magnesium oxide MgO, hydrogen interstitial paired with a sodium-on-magnesium substitution, charge -1, spin 1/2, about C3v symmetry, nucleus: Na with 1 H at 1.84 Å and 6 O at 2.18 to 2.30 Å, part of the defect, 1.84 Å from the atom with the most spin
functional: r²SCAN on HSE06 geometries
remark: this charge is never the stable one
²³Na nuclear quadrupole coupling constant: -0.96 MHz
local spin population from Voronoi analysis: 0.002 electrons